We ran optB88-vdW on tetragonal NbO6Pb2Sn in P4/mmm, tetragonal and found that its mean density of states in a window of roughly ±0.2 eV centred on EF is 0.443 states/eV per atom.
When hexagonal AgGa2Zr6 in P-62m, hexagonal is calculated with r2SCAN+rVV10, the mean density of states in a window of roughly ±0.2 eV centred on EF is 0.927 states/eV per atom.